KPrSiSe4 (P21) was studied in r²SCAN+rVV10 (remark: without LO-TO splitting), where its top zone-centre optical mode equals 455 1/cm. Ba4InSbO8 (Cmmm) was studied in DFT-r2SCAN (remark: without LO-TO splitting), where its top zone-centre optical mode equals 710 1/cm. Within r²SCAN+rVV10, Mn2HfSe6 (C2/m) (at 600 K) is found to have a cubic anharmonicity of the forces at classical thermal amplitudes as a percentage of the harmonic term of 25, a 4ph percentage of the scattering rate of heat-carrying modes of 11 and a 100 × κ_C/(κ_P + κ_C) of 4. Within r²SCAN+rVV10 and r²SCAN, Ba4CaTe5 (R-3m) is found to have a frequency of the most intense IR-active phonon of 100 1/cm, a highest infrared intensity among the vibrational modes of 581 km/mol, an IR intensity summed over all modes of 1684 km/mol and a maximum polar-mode LO frequency ω_LO of 194 1/cm. Sr4(CN2)N2 (Pnma) was studied in DFT-r2SCAN, where its average second-order on-site IFC of Sr atoms equals 106 N/m, its average second-order on-site IFC of C atoms equals 820 N/m and its average second-order on-site IFC of N atoms equals 268 N/m. ScPSe2S2 (P-1) (absolute temperature 600 K) was studied in r²SCAN+rVV10, where its cubic anharmonicity of the forces at classical thermal amplitudes as a percentage of the harmonic term equals 23, its 4ph percentage of the scattering rate of heat-carrying modes equals 13 and its 100 × κ_C/(κ_P + κ_C) equals 15. Ba3CoO5 (I4/mcm) was studied in r²SCAN+U, where its formation energy equals -2.40 eV/atom. Within HSE06 + SOC, MgPtAu2O4 (P2/m) is found to have a Seebeck coefficient S of the undoped material at 600 K of 166 μV/K and a Seebeck coefficient S of the undoped material at 900 K of 92 μV/K. Ba3(BO3)P (P63/mmc) was studied in DFT-r2SCAN, where its Fröhlich polaron constant α of conduction electrons equals 2.83, its electron polaron binding energy equals 110 meV, its m*_pol (electron) equals 1.9 m0, its α_h equals 3.37, its binding energy of the hole polaron equals 134 meV and its mean LO phonon frequency ω_LO equals 37 meV. Within DFT-r2SCAN, L12 TiIr3 (Pm-3m) is found to have a pressure coefficient dω/dp of the highest optical phonon of 2.2 cm-1/GPa, a Grüneisen parameter γ_i of the highest-wavenumber mode of 3.31, a minimum Grüneisen coefficient of vibrational modes with wavenumbers of at least 50 cm-1 of 2.6 and a B of 319 GPa. La(SO4)Cl (P21/c) (absolute temperature 300 K) was studied in DFT-r2SCAN, where its cutoff frequency for 50% of the phonon heat transport equals 52 1/cm and its cutoff frequency for 90% of the phonon heat transport equals 219 1/cm. Within DFT-r2SCAN, Ba3SrY2Sb2O12 (R3) is found to have a n_o of 1.978 and a refractive index n_c (E ∥ c) of 1.967.